Calculated properties

Formula; Symmetry; Case; Theory; Remark; Result
an extra Cu atom in hydrogenated amorphous silicon carbonitride (SiCN:H) with 39% H; -; charge 0, mean over cells' lowest sites; DFT-r2SCAN; the glass is a bond-switching model; "net Bader charge of Cu 0.36 e; net spin magnetization 1 μB"
interstitial Cu impurity in carbon-doped silicon oxide (SiCOH) with 2 CH3 per 3 Si; -; q = 0, cell-to-cell mean; DFT-r2SCAN; "the glass is a bond-switching model; charge or spin leaves the guest in some cells"; "Bader charge of Cu at the migration saddle point 0.28 e; M_tot at the migration TS 1 μB; minimum Cu–neighbour separation at the saddle point of the migration path 1.60 Å; E_strain of the glass (transition state of migration) 3.67 eV"
Cu_W substitutional defect in amorphous W₃₉Si₂₃N₃₈; -; average over sites; DFT-r2SCAN; a learned potential made the glass; "net Bader charge of Cu 0.15 e; Bader atomic volume of Cu 12.7 Å³; magnetic moment per Cu atom 0.0 μB; nearest-neighbor distance of Cu 2.05 Å"
columbium carbide; Fm-3m; Cuᵢ migration; DFT-r2SCAN; -; "Bader charge on Cu at the saddle point 0.11 e; Cu magnetic moment at the saddle point 0.0 μB; saddle-point relaxation volume 17.9 Å³; closest Cu-C contact in the saddle-point configuration 1.83 Å; closest Cu-Nb contact in the saddle-point configuration 2.17 Å"
Cu_Hf substitutional defect in amorphous Hf₄₁Si₁₁N₄₈; -; average over sites; DFT-r2SCAN; a learned potential made the glass; "net Bader charge of Cu 0.23 e; Bader atomic volume of Cu 13.7 Å³; magnetic moment per Cu atom 0.0 μB; nearest-neighbor distance of Cu 2.00 Å"
tungsten monocarbide; P-6m2; Cuᵢ; DFT-r2SCAN; -; "Cu Bader charge -0.20 e; μ(Cu) 0.0 μB; defect relaxation volume 13.2 Å³; shortest Cu-C interatomic distance 1.84 Å; shortest Cu-W interatomic distance 2.33 Å"
one additional Cu atom in an amorphous borosilicate network with four B atoms per 15 Si atoms; -; defect charge -1, energetically preferred site of each cell, arithmetic mean over cells; DFT-r2SCAN; the glass is a bond-switching model; "net Bader charge of Cu -0.12 e; net spin magnetization 0 μB"
amorphous La₂Hf₂O₇ with one added Cu atom; -; q = 0, cell-to-cell mean; DFT-r2SCAN; "a learned potential made the glass; charge or spin leaves the guest in some cells"; "Bader charge of Cu at the migration saddle point 0.48 e; M_tot at the migration TS 1 μB; minimum Cu–neighbour separation at the saddle point of the migration path 1.81 Å; E_strain of the glass (transition state of migration) 1.84 eV"
gallium monoarsenide; F-43m; Cu_i at the (111) ESF, net charge +1 e; r²SCAN (VASP); -; "QTAIM charge q(Cu) on the minimum-energy site in or adjoining the fault 0.2 e; d_min(Cu–As) at the lowest-energy site in or beside the fault 2.408 Å; Bader charge of Cu far from the fault 0.3 e; distance from Cu to its nearest As neighbor in the bulk-like region far from the fault 2.491 Å"
an extra Cu atom in amorphous Ta2O5; -; charge +1, mean over cells' lowest sites; DFT-r2SCAN; a learned potential made the glass; "net Bader charge of Cu 0.81 e; net spin magnetization 0 μB"
bare Cu(100); -; "surface Cu atom (bonded to 8 Cu, and to Mo of the adsorbate; level with the adsorbate-free surface's top heavy atom) beside reacted MoO2Cl2 (split into ClMoO2 (on Cu) and Cl (on Cu)), coverage 0.99 per nm²"; r²SCAN on r²SCAN+rVV10 geometries; other products may be lower; "Bader charge on Cu in the ground state -0.17 e; final-state partial charge on Cu from Bader analysis, including the charge of the core hole 0.31 e"
divanadium nitride; P-31m; Cu_N, lowest-energy inequivalent site; DFT-r2SCAN; -; "Cu Bader charge -1.23 e; μ(Cu) 0.0 μB; defect relaxation volume 10.7 Å³; shortest Cu-V interatomic distance 2.15 Å"
TaSi2; P6222; Cu migration by the vacancy mechanism, on Si's site, paired with a vacancy of Si; DFT-r2SCAN; -; "copper Bader net charge in the minimum-energy state -0.32 e; Cu magnetic moment in the lowest-energy configuration 0.0 μB; relaxation volume in the lowest-energy state -0.1 Å³; minimum Cu-Si distance in the ground state 2.48 Å; minimum Cu-Ta distance in the ground state 2.65 Å"
cuprite (red copper oxide); -; (Hᵢ–N_O) defect complex, net charge 0 e; DFT-r2SCAN; -; "net Bader charge of one copper atom located 3.3 Å from the centre of the defect 0.56 e; O Bader charge averaged over 2 atoms located 3.5 Å from the center of the defect -1.11 e; net Bader charge of one oxygen atom located 3.6 Å from the centre of the defect -1.10 e; net Bader charge of one copper atom located 3.6 Å from the centre of the defect 0.55 e; net Bader charge of one copper atom located 3.7 Å from the centre of the defect 0.55 e; Cu Bader charge averaged over 2 atoms located 4.0 Å from the center of the defect 0.55 e"
cobalt disilicide; Fm-3m; Cuᵢ migration; DFT-r2SCAN; -; "copper Bader net charge in the minimum-energy state -0.74 e; Cu magnetic moment in the lowest-energy configuration 0.0 μB; relaxation volume in the lowest-energy state 6.3 Å³; minimum Cu-Si distance in the ground state 2.39 Å; minimum Cu-Co distance in the ground state 2.54 Å"
cadmium(II) telluride; F-43m; Cu interstitial at the (111) intrinsic stacking fault, net charge +1 e; DFT-r2SCAN; -; "Bader charge of Cu at the lowest-energy site in the fault 0.22 e; dNN(Cu), lowest-energy fault site 2.606 Å; Bader charge of Cu far from the fault 0.24 e; Cu nearest-neighbour distance far from the fault plane 2.643 Å"
tungsten silicide; I4/mmm; Cu_W; DFT-r2SCAN; -; "Cu Bader charge 0.07 e; μ(Cu) 0.0 μB; defect relaxation volume 0.5 Å³; shortest Cu-Si interatomic distance 2.60 Å; shortest Cu-W interatomic distance 3.20 Å"
an extra Cu atom in amorphous WSi2; -; relaxed from the largest voids, mean over sites; DFT-r2SCAN; a learned potential made the glass; "QTAIM charge of Cu at the equilibrium position -0.20 e; V_Bader(Cu) at the energy minimum 12.1 Å³; Cu magmom, relaxed site 0.0 μB; nearest-neighbor distance of Cu in the relaxed structure 2.30 Å"
amorphous LaAlO₃ with one added Cu atom; -; q = 0, cell-to-cell mean; DFT-r2SCAN; "a learned potential made the glass; charge or spin leaves the guest in some cells"; "Q_Bader(Cu) at the initial minimum of the migration path 0.24 e; net magnetic moment (spin) before the hop 1 μB; first-neighbor distance of Cu at the starting point of the migration path 1.85 Å; E_strain(IS) of the amorphous host, migration 0.84 eV"
single Cu atom on suspended graphene with a hexavacancy (one C6 ring missing) whose 6 rim atoms are each saturated with one F; -; at the relaxed adatom position; r²SCAN+rVV10; -; "net Bader charge of Cu 0.22 e; Hirshfeld moment on Cu 0.64 μB; net spin magnetization 1 μB; nearest-neighbor Cu–C distance 2.00 Å"
extra Cu atom in ordinary-density amorphous SiO₂ built by bond switching; -; q = 0, cell-to-cell mean; DFT-r2SCAN; the glass is a bond-switching model; "Bader charge of Cu at the migration saddle point 0.19 e; M_tot at the migration TS 1 μB; minimum Cu–neighbour separation at the saddle point of the migration path 2.27 Å; E_strain of the glass (transition state of migration) 0.37 eV"
an extra Cu atom in amorphous SrTiO3; -; charge +2, mean over cells; DFT-r2SCAN; a learned potential made the glass; "Q_Bader(Cu) at the initial minimum of the migration path 1.13 e; net magnetic moment (spin) before the hop 1 μB; first-neighbor distance of Cu at the starting point of the migration path 1.93 Å; E_strain(IS) of the amorphous host, migration 3.25 eV"
niobium(III) nitride; P-6m2; vacancy-assisted copper migration, occupying the Nb lattice site, associated with a missing Nb atom; DFT-r2SCAN; -; "copper Bader net charge in the minimum-energy state 0.54 e; Cu magnetic moment in the lowest-energy configuration 0.0 μB; relaxation volume in the lowest-energy state -6.9 Å³; minimum Cu-N distance in the ground state 2.29 Å; minimum Cu-Nb distance in the ground state 2.79 Å"
Cu on Ta's site in amorphous TaB2; -; mean over sites; DFT-r2SCAN; a learned potential made the glass; "net Bader charge of Cu 0.22 e; Bader atomic volume of Cu 10.9 Å³; magnetic moment per Cu atom 0.0 μB; nearest-neighbor distance of Cu 2.08 Å"